Formula & Symmetry & Method & Result \\
\hline
La3YRu2 & C2/m & r2SCAN & closest La–Ru contact distance 2.62 Å; closest Y–Ru contact distance 2.93 Å \\
CaMg2Pd3 & P4/mmm, No. 123 & r2SCAN & closest Mg–Pd contact distance 2.73 Å; closest Ca–Pd contact distance 3.02 Å \\
Cs3LaPu2S6 & C2/m, No. 12 & r²SCAN+rVV10 & closest Pu–S contact distance 2.83 Å; closest La–S contact distance 2.90 Å; closest Cs–S contact distance 3.47 Å \\
Co3Ir & I4/mmm, No. 139 & r2SCAN & minimum Co–Co interatomic distance 2.56 Å; closest Co–Ir contact distance 2.56 Å \\
MgPtAg2 & P4/mmm, No. 123 & r2SCAN & minimum Ag–Ag interatomic distance 2.80 Å; closest Mg–Pt contact distance 2.80 Å \\
Ni2N & P4/mmm, No. 123 & r2SCAN & closest Ni–N contact distance 1.81 Å \\
Ca3Au2Sb & P-3m1 & r2SCAN & closest Ca–Au contact distance 2.96 Å; closest Ca–Sb contact distance 3.20 Å \\
CsTlCrO4 & P21/m, No. 11 & r2SCAN & closest Cr–O contact distance 1.64 Å; closest Tl–O contact distance 2.64 Å; closest Cs–O contact distance 3.14 Å \\
Y2SbAs & R-3m, No. 166 & r²SCAN+rVV10 & closest Y–As contact distance 2.93 Å; closest Y–Sb contact distance 3.07 Å \\
C6H7K2NO9S & P-1 & r²SCAN+rVV10 & closest O–H contact distance 0.97 Å; closest C–H contact distance 1.08 Å; closest O–N contact distance 1.25 Å; closest C–O contact distance 1.27 Å; closest C–N contact distance 1.40 Å; closest O–S contact distance 1.45 Å \\
Zr12AgZn3 & P4/mmm, No. 123 & r2SCAN & closest Zr–Zn contact distance 3.06 Å; minimum Zr–Zr interatomic distance 3.06 Å; closest Zr–Ag contact distance 3.08 Å \\
MgPtIn & P-62m & r2SCAN & closest Mg–Pt contact distance 2.66 Å; closest Pt–In contact distance 2.83 Å \\
YTe & P-6m2 & r²SCAN+rVV10 & closest Y–Te contact distance 3.11 Å \\
Mn2Ni4Zn3 & P-3m1, No. 164 & r2SCAN & closest Ni–Zn contact distance 2.46 Å; closest Mn–Ni contact distance 2.48 Å \\
Ca3AuN & Pm-3m, No. 221 & r2SCAN & closest Ca–N contact distance 2.40 Å; closest Ca–Au contact distance 3.40 Å \\
Ho4NiB14 & P4/mnc, No. 128 & r2SCAN & minimum B–B interatomic distance 1.66 Å; closest Ni–B contact distance 2.15 Å; closest Ho–B contact distance 2.65 Å \\
SrCuVTe3 & P21/m, No. 11 & r²SCAN+rVV10 & closest Cu–Te contact distance 2.61 Å; closest V–Te contact distance 2.75 Å; closest Sr–Te contact distance 3.28 Å \\
CaUO2(SeO3)2 & P-1, No. 2 & r2SCAN & closest Se–O contact distance 1.67 Å; closest U–O contact distance 1.78 Å; closest Ca–O contact distance 2.33 Å \\
Ca4InGe4 & C2/c & r2SCAN & minimum Ge–Ge interatomic distance 2.51 Å; closest In–Ge contact distance 2.82 Å; closest Ca–Ge contact distance 3.08 Å \\
Ca2AgAu4Zn3 & P-4m2, No. 115 & r2SCAN & closest Au–Zn contact distance 2.50 Å; closest Ag–Au contact distance 2.74 Å; closest Ca–Au contact distance 3.17 Å \\
ZrTi6Pb4 & R-3m & r2SCAN & minimum Ti–Ti interatomic distance 2.78 Å; closest Zr–Pb contact distance 2.89 Å; closest Ti–Pb contact distance 2.91 Å \\
CrGeNbO6 & P42nm, No. 102 & r²SCAN+U & closest Ge–O contact distance 1.88 Å; closest Nb–O contact distance 1.94 Å; closest Cr–O contact distance 1.97 Å \\
C5H8FNO2 & P212121, No. 19 & r²SCAN+rVV10 & closest H–N contact distance 1.04 Å; closest C–H contact distance 1.09 Å; closest C–O contact distance 1.24 Å; closest C–F contact distance 1.43 Å \\
CaMgBiI & R-3m & r²SCAN+rVV10 & closest Mg–Bi contact distance 2.88 Å; closest Ca–I contact distance 3.17 Å \\